Within r²SCAN+rVV10, SnGeTe3 (#162) is found to have a unit-cell edge length a of 7.159 Å, a cell length c of 7.154 Å, a density of 6.005 g/cm3, an avg. NN distance rNN of 2.652 Å and an avg. interlayer spacing of 7.154 Å.
Within r2SCAN, Sc2MnRh3 (P-3m1) is found to have a transverse elastic wave velocity in the polycrystal of 2.991 km s⁻¹ and a Debye characteristic temperature from elastic data of 397.9 K.
BaTa2As2O11 (#166) was studied in PBEsol, where its shear modulus (VRH average) equals 47.48 GPa, its aggregate Young's modulus Y (VRH) equals 119.0 GPa, its elastic tensor component C11 equals 185.9 GPa and its elastic tensor component C12 equals 76.65 GPa.
Rh5Pd(1 0 1) (#123) (10.4 Å film) was studied in PBEsol, where its γ_surf equals 2.59 J/m².
Within HISS, neutral antisite aluminum on the niobium sublattice in YNb2Al4 (#139) (28-atom cell) (remark: doubtful: the average over energy may be far from the value at the Fermi level itself, and can even change the other way) is found to have a DOS near EF (about ±0.4 eV) of 0.402 states/eV per atom.
Within HSE06, MnFe3Co2SnSi (#115) (remark: doubtful: the cell isn't fully relaxed) is found to have a DOS near EF (about ±0.4 eV) of 0.292 states/eV per atom, a DOS spin polarization near EF of -24.75 % and a largest local magnetic moment (spin contribution) of 3.921 μ_B.
The (110) surface of V3AsN (Cmcm) (5.9 Å film) was studied in PET-OMAD-S (machine-learned potential), where its γ_surf equals 2.00 J/m².
Within r2SCAN, MgAg3Ga3 (#166) is found to have an atomic volume of 18.9 Å³/atom.
Within r²SCAN-L, an ultrathin sheet of HfTiSe2Te2 (#8) (1 layer) is found to have a workfunction of 4.98 eV.
Within PBEsol, FeIr4Rh3(0 1 0) (#12) (5.4 Å film) is found to have a workfunction of 4.96 eV.
The (11-20) surface of Zr2N2Te (P63/mmc) (5.5 Å film) was studied in HSE06, where its ionisation energy equals 6.08 eV.
Within PBEsol, a lead substitutional on manganese in G-phase MnAl12 (1 in 4) is found to have a DOS near EF (about ±0.4 eV) of 0.382 states/eV per atom.
Cd4AsSe2I (#121) was studied in HSE06 (remark: doubtful), where its directional harmonic mean hole mass ⟨1/mh*⟩⁻¹ equals 0.272 mₑ.
The (010) surface of BeZnTe2 (Pmc21) (21.4 Å film) was studied in PBEsol, where its γ_surf equals 0.36 J/m².
A neutral P-on-Ge antisite in Ca2GeP2 (Cmc21) (30-atom cell, from the pure elements) was studied in HSE06 (remark: doubtful: it includes the strain energy of another functional's geometry), where its energy of formation equals 0.72 eV.
Within r2SCAN, a neutral vacancy on the chlorine sublattice in Rb2MnHgCl6 (#148) (30-atom cell) (remark: not the ground state) is found to have an average outward breathing displacement of the defect's nearest neighbours of -0.979 Å and a maximum atomic displacement in the host lattice of 1.949 Å.
Within r2SCAN, Pb4S2SeTe (#166) is found to have a computed lowest direct bandgap of 0.798 eV.
The (3 1 1) face of MoO2 (molybdenum(IV) oxide) (#225) (8.9 Å film) was studied in HISS, where its CBM depth below vacuum equals 3.26 eV.
Within SevenNet-l3i5 (machine-learned potential), Ta4ZnGaC2 (#187) is found to have a bulk modulus of 193 GPa.
WMoSSe3 (#11) was studied in rVV10, where its bulk modulus equals 52 GPa.
Within sX-LDA, a tellurium substitutional on sulfur (site 4 of 4) in a sheet of Hf3TiS4Se4 (1 in 12) is found to have a computed widest DOS gap near the Fermi level EF of 0.890 eV and a computed E_gap (HOMO-LUMO) of 0.890 eV.
A neutral carbon interstitial in Y2Sc2Ge2N (#139) (35-atom cell) was studied in HSE06, where its DOS near EF (about ±0.4 eV) equals 0.381 states/eV per atom.
A neutral Pt vacancy (site 3 of 4) in Pt9InSn2 (P4/mmm) (24-atom cell, from the pure elements) was studied in AM05 (remark: doubtful: it includes the strain energy of another functional's geometry), where its energy of formation equals 1.39 eV.
Within SOGGA11, InSnBi (#156) is found to have a computed bandgap of 0.00 eV.
A silicon substitutional on aluminum in β-Mn-type Mo3Al2C (1 in 8) was studied in LDA, where its DOS near EF (about ±0.4 eV) equals 0.637 states/eV per atom.
Within r2SCAN, neutral antisite phosphorus on the arsenic sublattice (next to 4 In) in In7AlP4As4 (#35) (32-atom cell, from the pure elements) is found to have an energy of formation of 0.01 eV.
A neutral Te-on-Y antisite in YTe2 (P4/nmm) (24-atom cell, Y-rich) was studied in SOGGA (remark: doubtful: it includes the strain energy of another functional's geometry), where its energy of formation equals 6.23 eV.
Within HSE06, a (100) thin film of SrMgAg (about 8 Å thick (on the ordered crystal's own axes), with Cu for the outermost Ag) (remark: doubtful) is found to have a DOS near EF (about ±0.2 eV) of 0.406 states/eV per atom.
Within LDA, a tantalum substitutional on niobium in 3R-niobium(IV) selenide (8.33% Ta) (remark: doubtful: the cells may differ in a second way, such as a distortion that only some of them made, so their differences needn't come from the stated change) is found to have a DOS near EF (about ±0.4 eV) of 0.678 states/eV per atom.
Within LDA, Ba9In4 (#87) is found to have a DOS near EF (about ±0.4 eV) of 1.111 states/eV per atom.
Within HSE12s, an ultrathin sheet of VSn2Se6 (#148) (1 layer) (remark: not the ground state; doubtful) is found to have a workfunction of 5.93 eV.
A neutral Li interstitial in ScCr2AlO6 (R3) (40-atom cell) was studied in r2SCAN, where its maximum atomic displacement in the host lattice equals 0.215 Å.